Q: What does HSE give for an Al atom (bonded to 3 N at 1.83 to 1.85 Å; 2.1 Å from the defect's centre; 5.8 Å into the Al0.25Ga0.75N from the interface at the metal face (0001) of Al0.25Ga0.75N) at an N vacancy (charge +2; spin moment 1 μB; 5.8 Å into the Al0.25Ga0.75N from the interface at the N face (000-1) of Al0.25Ga0.75N) in a stack of Al0.25Ga0.75N with Si3N4 films on its polar faces (remark: one small model of the interface)?
A: The Al IAO charge (ground state) is 1.02 e.